compound  space group  case  theory  remark  Zr-91 spin-dipolar hyperfine constant A_dip (A∥ = A_iso + 2A_dip) [MHz]
monoclinic zirconia  -  niobium substituting for zirconium next to chlorine substituting for oxygen (Nb(Zr)–Cl(O)), charge +1, spin 1/2, on the O site with 3 Zr at a mean 2.09 Å, about C1 symmetry, nucleus: Zr with 7 O at 2.04 to 2.26 Å, 3.35 Å from the atom with the most spin  r2SCAN on HSE06 geometries  hardly checked against measurements for such a metal; the isotropic part lacks core polarization; in a test radical the isotropic part was over 25% off the all-electron value  0.58
ordered Hf0.5Zr0.5O2  Pc  scandium substituting for hafnium next to fluorine substituting for oxygen (Sc(Hf)–F(O)), polar orthorhombic phase, Hf and Zr in alternate (001) planes, charge +1, spin 1/2, on the O site with 2 Hf and 1 Zr at a mean 2.11 Å, about C1 symmetry, nucleus: Zr with 7 O at 2.09 to 2.24 Å, 2.16 Å from the atom with the most spin  PBEsol on HSE06 geometries  a lower, rearranged state exists; the isotropic part lacks core polarization  0.37